Computed values

At the r²SCAN+rVV10 level, a Cl atom (bonded to Zr, and to Hf of the surface; one of 2 alike) of intact adsorbed ZrCl4 on bare monoclinic HfO2(001) (coverage 0.95 per nm²) (remark: the surface is metastable, as it has a lower form; partly dissociated, with a bond stretched by over 18%; a bond of the surface opens) shows a chlorine–zirconium bond length of 2.63 Å, a Cl–Hf(surf) bond length of 2.55 Å and a perpendicular height above the outermost heavy atom of the adsorbate-free substrate of 1.9 Å.